First-principles data

C2GeSi7 (Imm2) by PBEsol => density of states within about 0.2 eV of the Fermi level 0.083 states/eV per atom, shear modulus (Hill average) 70.86 GPa, Young's modulus (Hill average) 176.9 GPa, Poisson's ratio (Hill average) 0.248, Vickers hardness (empirical estimate) 10.70 GPa, longitudinal speed of sound in a polycrystal 8.324 km/s
RhCu2Ga (P4/mmm), +3% uniaxial strain along [110], other dimensions held by r2SCAN+SOC => density of states within about 0.2 eV of the Fermi level 0.228 states/eV per atom, mean Fermi velocity 6.622 10⁵ m/s, energy relative to the unstrained cell 10.45 meV/atom, uniaxial stress, positive in tension 8.417 GPa
MgNi3B (Pm-3m) by r2SCAN => density of states within about 0.2 eV of the Fermi level 0.735 states/eV per atom, Drude plasma energy (mean over directions) 4.010 eV, resistivity times mean free path, ρλ (mean over directions) 9.235 10⁻¹⁶ Ω m²
HfWS2Se2 (C2/m) by r2SCAN+rVV10 => density of states within about 0.2 eV of the Fermi level 0.537 states/eV per atom
V2ZnN (R-3m), on the lattice of Ti2ZnN by HSE12s => density of states within about 0.2 eV of the Fermi level 0.498 states/eV per atom, mean Fermi velocity 3.813 10⁵ m/s
rutile NbO2 (P42/mnm), at 2.5 GPa by OFR2 => density of states within about 0.2 eV of the Fermi level 0.481 states/eV per atom
CaSb2 (Cmcm) by LDA (remark: doubtful) => density of states within about 0.2 eV of the Fermi level 0.323 states/eV per atom
PdCd (Pm-3m) by AM05 => density of states within about 0.2 eV of the Fermi level 0.397 states/eV per atom
TiMnPt2 (I4/mmm) by PBEsol => density of states within about 0.2 eV of the Fermi level 0.753 states/eV per atom, mean Fermi velocity 3.629 10⁵ m/s, spin polarisation near the Fermi level -41.05 %, shear modulus (Hill average) 101.7 GPa, Young's modulus (Hill average) 262.4 GPa, elastic constant C11 283.7 GPa
NbZn2Ga (P4/mmm) by LAK => density of states within about 0.2 eV of the Fermi level 0.190 states/eV per atom, mean Fermi velocity 8.155 10⁵ m/s
Ti3Ni2Ag3 (P-62m) by r2SCAN+rVV10 => density of states within about 0.2 eV of the Fermi level 0.748 states/eV per atom
NbPd2 (I4/mmm) by HSEsol => density of states within about 0.2 eV of the Fermi level 0.382 states/eV per atom, mean Fermi velocity 5.286 10⁵ m/s
B1 TaC, +1.5% shear strain between [001] and [110] by LDA (VWN) => density of states within about 0.2 eV of the Fermi level 0.319 states/eV per atom, mean Fermi velocity 9.301 10⁵ m/s
CaMgGe (P63/mmc) by LDA => density of states within about 0.2 eV of the Fermi level 0.153 states/eV per atom
1T-NbSe2 (P-3m1), -0.75% uniaxial strain along [1-100] by LDA => density of states within about 0.2 eV of the Fermi level 0.520 states/eV per atom, mean Fermi velocity 5.413 10⁵ m/s, energy relative to the unstrained cell 0.557 meV/atom, uniaxial stress, positive in tension -1.098 GPa
MnNi3Ga2 (P-3m1), +1.5% biaxial strain in the (0001) plane by AM05 => density of states within about 0.2 eV of the Fermi level 0.608 states/eV per atom, spin polarisation near the Fermi level -25.43 %, largest spin moment on one atom 3.389 μB
Ta2Si (P-3m1), -1% biaxial strain in the (10-10) plane by r2SCAN => density of states within about 0.2 eV of the Fermi level 0.361 states/eV per atom, mean Fermi velocity 5.210 10⁵ m/s, energy relative to the unstrained cell 1.506 meV/atom, mean in-plane stress, positive in tension -1.482 GPa
AgIn3 (P4/mmm) by SG4 (remark: doubtful) => density of states within about 0.2 eV of the Fermi level 0.343 states/eV per atom
Ba2ErBiO6 (Fm-3m) by PBEsol => density of states within about 0.2 eV of the Fermi level 0.660 states/eV per atom, spin polarisation near the Fermi level -100 %, largest spin moment on one atom 2.870 μB
VHf2NbC4 (Cmmm) by HSE06 => density of states within about 0.2 eV of the Fermi level 0.314 states/eV per atom
CaLaCoGa (F-43m) by PBEsol (remark: not the ground state) => density of states within about 0.2 eV of the Fermi level 0.897 states/eV per atom, mean Fermi velocity 3.458 10⁵ m/s, spin polarisation near the Fermi level -9.75 %, shear modulus (Hill average) 18.98 GPa, Young's modulus (Hill average) 50.48 GPa, elastic constant C11 69.29 GPa
TiW2TaSi4 (Pmm2) by vdW-DF2 (remark: doubtful) => density of states within about 0.2 eV of the Fermi level 0.557 states/eV per atom
MnP-type PdSi, -3.6% biaxial strain in the (100) plane by LAK => density of states within about 0.2 eV of the Fermi level 0.251 states/eV per atom
RbNaIn2Si2 (P4mm), on the lattice of KNaIn2Si2 by r2SCAN+SOC => density of states within about 0.2 eV of the Fermi level 0.172 states/eV per atom